amorphous InGaZnO₄ generated with a cooling rate of 270 K/ps, O atom (bonded to 2 In and 2 Zn; 3.12 Å from the defect) at an O vacancy (charge 0; the missing O was bonded to 1 In and 2 Zn; nearest metals Zn at 1.4 Å, In at 1.7 Å, Zn at 1.8 Å, In at 3.2 Å and Zn at 3.5 Å) by LAK on r2SCAN geometries (remark: such values missed their lab check; a learned potential made the glass; the structure isn't a minimum in HSE06) → ¹⁷O NMR quadrupolar coupling parameter C_Q 3.06 MHz